Q: What does DD-RSH-CAM give for Hf-site Rh in tetragonal HfO₂ (remark: less sure for a partly filled d or f shell)?
A: The (2-/3-) CTL above the VBM is 4.96 eV and the (2-/3-) CTL below the CBM is 2.38 eV.

Task: estimate the PBEsol on r²SCAN geometries result for an Rh atom inserted into amorphous La₂Si₂O₇ (average of the lowest-energy sites of the cells) (remark: not checked against measurements; a learned potential made the glass).
Answer: (3+/2+) CTL above the VBM 1.09 eV, (2+/+) CTL above the VBM 1.43 eV, (+/0) CTL above the VBM 2.52 eV and (0/-) CTL above the VBM 2.61 eV

Task: estimate the HSE06 result for Cl adatom (on S face) on free-standing Janus 2H-MoSSe monolayer (remark: such values missed their lab check).
Answer: (+/0) CTL above the VBM 0.69 eV, (+/0) CTL below the CBM 1.41 eV, (+1/0) charge transition level relative to the vacuum level -5.37 eV, (0/-) CTL above the VBM 1.55 eV, (0/-) CTL below the CBM 0.56 eV and (0/-1) charge transition level relative to the vacuum level -4.52 eV

Task: estimate the DD-r²SCAN result for Zr-site As in monoclinic ZrO₂ (space group No. 14) (total spin moment of 0 μB in the +1 charge state and 1 μB in the 0 charge state) (remark: one charge is never the lowest (negative U)).
Answer: (+/0) CTL above the VBM 3.19 eV and (+/0) CTL below the CBM 2.82 eV

Task: estimate the r²SCAN+rVV10 on r²SCAN geometries result for an interstitial Ir atom in organosilicate glass (SiCOH) with one methyl per three Si atoms (average of the lowest-energy sites of the cells) (remark: not checked against measurements; the glass is a bond-switching model; inside a band).
Answer: (2+/+) CTL above the VBM -0.26 eV

Task: estimate the DD-r²SCAN result for N at an interstitial site in bixbyite In₂O₃ (space group No. 206) (total spin moment of 1 μB in the +2 charge state and 2 μB in the +1 charge state).
Answer: (2+/+) CTL above the VBM 2.38 eV and (2+/+) CTL below the CBM 1.14 eV

Task: estimate the DD-RSH-CAM result for Al-site Pt in Al₇BN₈ (space group No. 8) (chemically ordered alloy, 4b site, 4 N neighbors, mean bond length 1.90 Å) (remark: spin-orbit coupling matters here, and is left out; less sure for a partly filled d or f shell; a charge may not be stable).
Answer: (3+/2+) CTL above the VBM 1.30 eV, (3+/2+) CTL below the CBM 4.59 eV, (2+/+) CTL above the VBM 1.34 eV and (2+/+) CTL below the CBM 4.56 eV

Q: What does DD-RSH-CAM give for Zn-site Ge in Zn₄SeS₃ (space group No. 215) (ordered alloy) (remark: a charge may not be stable)?
A: The (0/-) CTL above the VBM is 3.70 eV and the (0/-) CTL below the CBM is 0.01 eV.

Q: What does HSE06 give for a vacant Si site paired with C-site B in 4H-SiC (on the hexagonal site of Si and the quasi-cubic site of C, magnetic moment 1 μB at charge +2 and 0 μB at charge +1, metastable configuration at charge +1) (remark: it has rearranged away from the named sites; a lower state was found; one charge is never the lowest (negative U); the same atoms are lower as another defect)?
A: The (2+/+) CTL above the VBM is 1.32 eV and the (2+/+) CTL below the CBM is 1.82 eV.

Q: What does r2SCAN give for a vacant Se site in sphalerite ZnSe (total spin moment of 0 μB in the +2 charge state and 1 μB in the +1 charge state) (remark: one charge is never the lowest (negative U); this method missed its lab check)?
A: The (2+/+) CTL above the VBM is 1.51 eV and the (2+/+) CTL below the CBM is 0.37 eV.

Task: estimate the r2SCAN result for a vacant Ga site paired with Ga-site Sn in zinc-blende GaAs (lowest-energy configuration for each charge state).
Answer: (-/2-) CTL above the VBM 0.34 eV, pressure coefficient of ε(-1/-2) − EV -1 meV/GPa and pressure coefficient of EC − ε(-1/-2) 111 meV/GPa

Q: What does r2SCAN give for a Si self-interstitial paired with a substitutional Zn atom in Si-I (total spin moment of 0 μB in the +2 charge state and 1 μB in the +1 charge state) (remark: it has rearranged away from the named sites; this method missed its lab check)?
A: The (2+/+) CTL above the VBM is 0.01 eV and the (2+/+) CTL below the CBM is 0.76 eV.

Q: What does DD-RSH-CAM give for Ta-site Re in B-Ta₂O₅ (remark: spin-orbit coupling matters here, and is left out; less sure for a partly filled d or f shell)?
A: The (-/2-) CTL above the VBM is 5.02 eV and the (-/2-) CTL below the CBM is 0.62 eV.

Q: What does DD-r²SCAN give for Ga-site Mg paired with Ga-site Li in alpha-GaN (total spin moment of 2 μB in the +1 charge state and 1 μB in the 0 charge state) (remark: the same atoms are lower as another defect)?
A: The (+/0) CTL above the VBM is 0.80 eV and the (+/0) CTL below the CBM is 2.89 eV.

Q: What does HSE06 on r²SCAN geometries give for an extra Ag atom in amorphous In2O3 (mean over cells' lowest sites) (remark: not checked against measurements; a learned potential made the glass)?
A: The (2+/+) CTL above the VBM is 1.10 eV.

Task: estimate the G0W0 from r²SCAN + r²SCAN relaxation energies result for Pd on La's site in rhombohedral LaAlO3 (space group R-3c) (remark: less sure for a partly filled d or f shell; r2SCAN misplaces the host's 4f levels; the host's gap may be too narrow; not converged with the cell's size; not checked against measurements).
Answer: (+/0) CTL above the VBM 0.87 eV and (2-/3-) CTL above the VBM 4.73 eV